Computed values

| Crystal | Symmetry | System | Functional | Remark | Result | lab value |
|---|---|---|---|---|---|---|
| Sc$_6$CuTe$_2$ | P$\bar{6}$2m, hexagonal | neutral Cu-on-Te antisite defect, periodic cell with 27 atoms | AM05 | - | electronic density of states near the Fermi level (within about 0.4 eV) 1.289 states/eV per atom | - |
| LaZnIn | P6$_3$mc, hexagonal | Ag substitutional on Zn, site fraction 1/8 | HSE | - | energy of substitution 0.44 eV | - |
| (100) InAlTe$_3$ surface | P2$_1$/c, monoclinic | 12.4 Å thick film | HSE | - | ionisation energy 5.97 eV | - |
| Zr$_3$Ti$_2$Zn | P4/mmm, tetragonal | - | GGA-PBEsol | - | mean atomic volume 19.0 Å3/atom | - |
| Ti$_3$Mo$_2$Si$_3$ | Amm2, orthorhombic | - | HISS | - | electronic density of states near the Fermi level (within about 0.4 eV) 0.449 states/eV per atom | - |
| WCo$_2$Ni | I4/mmm, tetragonal | - | DFT-LDA | - | mean atomic volume 11.1 Å3/atom | - |
| TaPt$_2$Se$_4$STe | Cm, monoclinic | - | rev-vdW-DF2 | - | calculated bandgap 0.00 eV | - |
| CaLa$_2$O$_4$ | Fd$\bar{3}$m, cubic | F substitutional on O, site fraction 1/16 | r²SCAN | - | total magnetic moment per cell 1 μ_B; largest local magnetic moment (spin contribution) 0.092 μ_B | - |
| Ba$_2$WAlO$_6$ | I4/mmm, tetragonal | neutral Ba monovacancy, periodic cell with 30 atoms | HSE | - | electronic density of states near the Fermi level (within about 0.4 eV) 0.286 states/eV per atom | - |
| L12 MnPt3 | Pm-3m | (311) surface, 7.0 Å film | SevenNet-0 (machine-learned potential) | - | surface formation energy 1.83 J m-2 | - |
| (001) rocksalt InAs surface | Fm$\bar{3}$m, cubic | 11.3 Å thick film | PET-MAD-S 1.6 (machine-learned potential) | - | surface formation energy 0.40 J m-2 | InAs (F-43m): surface energy 0.43 J/m² (single crystal, (110) face, indentation) |
| Ca4PAsBr2 | P2/m | neutral He interstitial, 32-atom cell, from the pure elements | PET-OMat-S (machine-learned potential) | - | formation energy E$_f$ 0.26 eV | - |
| NiCu$_4$Al$_5$ | P4/mmm, tetragonal | - | GGA-PBEsol | - | electronic density of states near the Fermi level (within about 0.2 eV) 0.230 states/eV per atom | - |
| NaAg$_3$HfS$_4$ | P$\bar{4}$3m, cubic | neutral Hf monovacancy, periodic cell with 36 atoms | DFT-LDA | doubtful | total magnetic moment per cell 0.259 μ_B; largest local magnetic moment (spin contribution) 0.020 μ_B | - |
| LaTaSi$_3$ | - | slab model of the (11$\bar{2}$0) surface, ~9 Å thick, indexed on the ordered crystal's axes, outermost Si replaced by Ge | HISS | - | work function Φ 4.38 eV | - |
| EuPd$_3$ | - | slab model of the (111) surface, ca. 7 Å thick, outermost europium exchanged for lanthanum | PBEsol+U | - | calculated bandgap 0.00 eV | - |
| Sn$_3$Ge$_3$Si$_8$ | R3m, rhombohedral | neutral Ge monovacancy (site 1 of 3), vs. pure elements, 42 atoms/cell | DFT-LDA | doubtful: it includes the strain energy of another functional's geometry | formation energy E$_f$ 3.74 eV | - |
| MgHgZn$_4$S$_6$ | P3m1, trigonal | neutral Mg-on-Zn antisite defect (site 1 of 4), periodic cell with 36 atoms | HSE | - | mean radial shift ⟨Δr⟩ of the defect's first neighbours (negative if inward) 0.068 angstrom; maximum host-atom displacement Δr$_{max}$ 0.070 angstrom | - |
| HfZrTaWSi$_2$ | Pmn2$_1$, orthorhombic | - | r²SCAN | - | Zr–neighbour distance averaged over the 4 closest atoms 2.751 angstrom | - |
| Pb$_4$SeS$_2$ | C2/m, monoclinic | - | DFT-LDA | - | calculated bandgap 0.00 eV | - |
| GdPt$_2$In | - | slab model of the (10$\bar{1}$0) surface, film thickness ~8 Å | HSE | - | electronic density of states near the Fermi level (within about 0.2 eV) 0.391 states/eV per atom; DOS spin polarization near E$_F$ -0.10 %; largest local magnetic moment (spin contribution) 7.101 μ_B | - |
| Sc$_3$SiSe$_2$ | C2/c, monoclinic | - | TM | - | electronic density of states near the Fermi level (within about 0.4 eV) 0.337 states/eV per atom | - |
| (110) Cd$_2$OTe surface | I$\bar{4}$2d, tetragonal | 8.2 Å thick film | r2SCAN+rVV10 | - | calculated bandgap 0.90 eV | - |
| ZrPdGe | Pnma | (001) surface, 15.4 Å film | r²SCAN | - | surface formation energy 2.24 J m-2 | - |